Computed values

CsNdCdTe3 (Cmcm, orthorhombic) / r2SCAN (remark: 4f moments left out) / net spin moment: 0.0 μB per atom
Na2CrF6 (P42/mnm, tetragonal) / r2SCAN (remark: the magnetic order is undecided) / net spin moment: 0.2 μB per atom
Rh5Ga2Si (Pbam, orthorhombic) / r2SCAN / net spin moment: 0.0 μB per atom
NaOH·H2O (P2) / r²SCAN+rVV10 / net spin moment: 0.0 μB per atom